Conduction electrons in orthorhombic cesium thiocyanate (CsSCN) in Pnma was studied in HSE06 + spin-orbit coupling, where its absolute Seebeck coefficient S(T = 600 K) at doping level N = 1e+18 cm⁻³ equals -696 μV/K, its absolute Seebeck coefficient S(T = 600 K) at doping level N = 1e+19 cm⁻³ equals -498 μV/K, its absolute Seebeck coefficient S(T = 600 K) at doping level N = 1e+20 cm⁻³ equals -301 μV/K and its absolute Seebeck coefficient S(T = 600 K) at doping level N = 1e+21 cm⁻³ equals -121 μV/K.
Within r2SCAN with HSE06 band edges, nitrogen replacing oxygen (NO) in Rh2O3(II)-type indium oxide (on the 8d position, fractional coordinates 0.15, 0.39, 0.4) is found to have a PL FWHM (300 K, hole capture, initial charge -1) of 0.53 eV.
tetragonal Tl2VCl6 in I4/mmm was studied in r2SCAN+U+rVV10, where its electron band mass equals 2.30 m_0.
Within r2SCAN meta-GGA, the 197Au Mössbauer parameters of tetragonal NbCuAuZn in P4mm is found to have a quadrupole splitting (QS) at the Au site of -0.75 mm/s, a principal component of the electric field gradient at the gold site of -7.07 ×10²¹ V/m² and a (Vxx − Vyy)/Vzz at the Au site of 0.00.
orthorhombic Sc5HfCo6 in Cmmm was studied in r2SCAN + spin-orbit coupling, where its orbital contribution to the Hf magnetic moment with spins oriented along the c axis equals -0.023 μ_B.
Within r2SCAN meta-GGA, tetragonal BaCa2Ga in P4/mmm is found to have a (Vxx − Vyy)/Vzz at the Ba site of 0.00, a (Vxx − Vyy)/Vzz at the Ca site of 0.00 and a (Vxx − Vyy)/Vzz at the Ga site of 0.00.
Sm8CoGa3 in P63mc was studied in r2SCAN meta-GGA, where its energy above the ground-state hull equals 0.0 meV per atom.
Within r2SCAN meta-GGA, the 193Ir Mössbauer parameters of orthorhombic YIrIn4 in Cmcm is found to have a quadrupole splitting (QS) at the Ir site of 1.45 mm/s, a principal component of the electric field gradient at the iridium site of 9.29 ×10²¹ V/m² and a (Vxx − Vyy)/Vzz at the Ir site of 0.23.
YVO3 in P21/c was studied in r2SCAN+U, where its dE_g/dP equals -5.0 meV/GPa, its calculated volume deformation potential of the band gap aV equals 1.00 eV, its calculated slope of the minimum direct gap vs. ln(V/V0) equals 0.78 eV, its logarithmic derivative of the magnetic moment with respect to volume equals 0.27 and its inverse volume compressibility equals 198 GPa.
Within r2SCAN meta-GGA, Ba8Pt2Ag3 in C2/m is found to have a principal component of the electric field gradient at the platinum site of 4.77 ×10²¹ V/m² and a (Vxx − Vyy)/Vzz at the Pt site of 0.89.
orthorhombic Ni4PtGa3 in Pmma was studied in r2SCAN meta-GGA, where its principal component of the electric field gradient at the platinum site equals -6.15 ×10²¹ V/m² and its (Vxx − Vyy)/Vzz at the Pt site equals 0.12.
rhombohedral LaMn12C6 in R-3m was studied in r2SCAN + spin-orbit coupling, where its anisotropy constant K equals -0.76 MJ/m³ and its magnetocrystalline anisotropy energy equals -0.081 meV per magnetic atom.
Within r2SCAN meta-GGA, K2LiBO3 in C2 is found to have an rms displacement of K along the a axis at 298 K of 0.139 Å, a √⟨u_b²⟩ of K at 298 K of 0.141 Å, a u_rms,∥c(K, 298 K) of 0.144 Å, an rms displacement of Li along the a axis at 298 K of 0.109 Å, a √⟨u_b²⟩ of Li at 298 K of 0.112 Å and a u_rms,∥c(Li, 298 K) of 0.126 Å.
tetragonal Mn2NiZnN in P4/mmm was studied in r2SCAN + spin-orbit coupling, where its orbital contribution to the Mn magnetic moment with spins oriented along the c axis equals 0.010 μ_B and its Mn orbital moment for magnetization along the a axis equals 0.005 μ_B.
Interstitial Ti in Ga4TiO8 in C2/m was studied in r2SCAN with HSE06 band edges (remark: further charges may be stable), where its zero-phonon line (ZPL) for hole capture at q = +3 equals 2.45 eV, its lattice relaxation energy for hole capture by the +3 charge state equals 0.99 eV, its ⟨ħω⟩ (h⁺ capture, initial q = +3) equals 64 meV, its lower bound on the Huang–Rhys factor S for hole capture in charge state +3 equals 15.5, its classical barrier ΔEb for non-radiative hole capture in the +3 charge state equals 0.54 eV and its photoluminescence peak energy for radiative recombination of a valence-band hole with the defect in charge state +3 equals 1.46 eV.
Within r2SCAN with HSE06 band edges, gadolinium replacing zirconium (GdZr) in zircon (ZrSiO4) (under the most favorable growth conditions for the defect) (remark: further charges may be stable) is found to have a defect formation energy at the valence band maximum (q = +1) of 2.55 eV, a defect formation energy at the valence band maximum (q = 0) of 2.36 eV and a defect formation energy at the valence band maximum (q = -1) of 3.16 eV.
Within r2SCAN with HSE06 band edges, interstitial H in LiBa2ReN4 in P21/m (in the growth that favours it most) (remark: further charges may be stable) is found to have a formation energy with the Fermi level at midgap of 0.40 eV.
Within r2SCAN meta-GGA, YBO2Se in Cmc21 (at 300 K) is found to have a phonon frequency below which 50% of the heat is carried of 82 cm^-1.
Within r2SCAN + spin-orbit coupling, rhombohedral Ca2LaNi3Pt6 in R-3m is found to have an anisotropy constant K of 0.85 MJ/m³ and a magnetocrystalline anisotropy energy of 0.37 meV per magnetic atom.
Chlorine replacing oxygen (Cl_O) in cubic hafnium pyrovanadate (HfV2O7) in Pa-3 (Wyckoff position 24d at (0.06, 0.7, 0.41), chemical potential limit that minimizes the defect formation energy) was studied in r2SCAN with HSE06 band edges (remark: further charges may be stable), where its formation energy with the Fermi level at midgap equals 0.11 eV.
tetragonal Mn5Pd15B in P4/mmm was studied in r2SCAN + spin-orbit coupling, where its anisotropy constant K equals -0.29 MJ/m³ and its magnetocrystalline anisotropy energy equals -0.11 meV per magnetic atom.
Within r2SCAN + spin-orbit coupling, holes in triclinic PdSi3P2 in P1 (remark: The undoped crystal's own electrons and holes change the coefficient by 10 μV/K or more up to 10¹⁸ per cm³ at 300 K, up to 10¹⁹ at 600 K and up to 10²⁰ at 900 K, and the second set's often at heavier doping and lower temperature too. Those values, of which some even have their sign reversed, hang on the gap, and on giving electrons and holes the same relaxation time. r2SCAN usually makes a gap too narrow. HSE06 gives these bands a gap of 0.35 eV) is found to have an absolute Seebeck coefficient S(T = 600 K) at doping level N = 1e+18 cm⁻³ of 0 μV/K.
orthorhombic MnNi2Rh3 in Cmmm was studied in r2SCAN + spin-orbit coupling, where its orbital magnetic moment of manganese with spins along the b axis equals 0.027 μ_B, its orbital magnetic moment of nickel with spins along the b axis equals 0.034 μ_B, its Mn orbital moment for magnetization along the a axis equals 0.030 μ_B and its Ni orbital moment for magnetization along the a axis equals 0.037 μ_B.
Within r2SCAN meta-GGA, Ag3TcBr2F6 in C2/m is found to have a Curie temperature of 85 K, a spin stiffness D of 233 meV Å² and a micromagnetic exchange stiffness of 0.87 pJ/m.
tetragonal SrMnCoP2 in I-4m2 was studied in r2SCAN meta-GGA, where its Curie temperature equals 622 K, its molecular-field ordering temperature equals 1190 K, its Curie-Weiss temperature θCW equals -1520 K, its magnon bandwidth W equals 576 meV, its spin stiffness D equals 602 meV Å² and its micromagnetic exchange stiffness equals 5.3 pJ/m.
Within r2SCAN with HSE06 band edges, the tantalum disilicide/CdZnTe2(110) contact (remark: this method failed a lab check: a barrier's change between two contacts on one III–V crystal; this method failed a lab check: a barrier's change between two nitrides or other such compounds on Si or Ge) is found to have an electron Schottky barrier of 0.43 eV.
An oxygen interstitial (O_i) in m-lanthanum niobate (under the most favorable growth conditions for the defect) was studied in r2SCAN with HSE06 band edges (remark: further charges may be stable), where its defect formation energy at the valence band maximum (q = +2) equals 0.11 eV.
Within r2SCAN meta-GGA, orthorhombic RbCuUS3 in Cmcm is found to have a modulus of the copper nuclear quadrupole coupling e²Qq/h of 3.54 MHz and a maximum copper nuclear quadrupole resonance (NQR) frequency of 1.84 MHz.
monoclinic Li2YNpTe4 in P2/m was studied in r2SCAN+rVV10, where its energy above the ground-state hull equals 11 meV per atom.
Within r2SCAN meta-GGA, the 193Ir Mössbauer parameters of tetragonal ScMgIr2 in P4/mmm is found to have a quadrupole splitting (QS) at the Ir site of -0.04 mm/s.
Within HSE06 hybrid DFT, a random alloy of ZnGeAs1.786P0.214 in I-42d is found to have a calculated bowing constant of the band gap of 0.14 eV.
Cs2LiMn(CN)6 in C2/m was studied in r2SCAN meta-GGA, where its magnetic moment at the Mn site equals 1.63 μ_B.